DFT results

DFT-r2SCAN predicts that La2Sn2O7 in P-1, #2 has a mean atomic volume of 15.5 Å³ per atom.
DFT-r2SCAN predicts that Co2MnGe in P4/mmm, #123 has a B_0 of 208 GPa.
r2SCAN+U predicts that YTiNbO6 in P21/c, #14 has a mass of O2 liberated in step 1 per unit mass of starting material of 1.6 %.
r2SCAN+U gives Sr16V12O39 in P-1, #2 a magnetic moment per atom of 0.00 Bohr magnetons per atom.
r2SCAN+rVV10 gives the (213) surface plane of TaMo2 in I4/mmm, #139 a surface formation energy of 3.63 J m⁻².
r2SCAN (on a learned potential's structures, which DFT didn't relax again where its forces were small, with any size correction from that potential's own relaxations) gives tetragonal scheelite TbTaO4 an E_m (Cu_i, lowest-barrier path) of 0.898 eV.
DFT-r2SCAN predicts that Sillén-type BaBiO2Br has a B_0 of 39 GPa.
revTPSS predicts that Sc4RhIn3 in P4/mmm, #123 has a mean atomic volume of 20.4 Å³ per atom.
DFT-r2SCAN predicts that tetragonal CeNbO4 has a ΔE_f of -3.38 eV atom⁻¹.
DFT-r2SCAN gives He_{i} in NbP in I41md, #109 an E_bind (single He interstitial) of -3.31 eV, a relaxation volume of one He interstitial of 4.6 Å3 and a change in total magnetic moment of the cell on adding one He atom of 0.00 Bohr magnetons.
r2SCAN+rVV10 predicts that the (13-3) surface of K2ThO3 in C2/c has a surface formation energy of 0.67 J m⁻².
r2SCAN+U gives the (010) surface plane of La2NiO4 in Cmce, #64 a surface formation energy of 1.09 J m⁻².